[HSE12s] ZnPbF6 in R-3: theoretical Eg^dir = 4.561 eV